C1 Mn6 N1 Ni2 (P4/mmm) by PBE → computed band gap 0.00 eV
In5AlN6 (P3m1), +1.5% biaxial strain in the (0001) plane by PBEsol → computed band gap 0.00 eV
palladium tantalum niobium selenide PdTaNbSe6 (Cm), (001) biaxial strain, ε = -0.75% by rVV10 → computed band gap 0.00 eV
In2 S3 Sc2 Se1 Te2, freestanding sheet by HSE06 → computed band gap 0.87 eV
CuAu-ordered InGaP2 (P-4m2) by GW (G₀W₀@PBEsol) → computed band gap 1.38 eV; vs observed: Ga0.5In0.5P (alloy, F-43m): band gap 1.9 eV (298 K, direct, random alloy (disordered Ga/In))
gallium indium antimonide GaIn2Sb3 (Cmcm) by HSE06 → computed band gap 0.00 eV
SrPbSbI (Pmm2), on the lattice of SrPbAsI by revTPSS → computed band gap 0.35 eV
SnMoS4 (Cm), -3% biaxial strain in the (100) plane by PBE+D3(BJ) → computed band gap 0.00 eV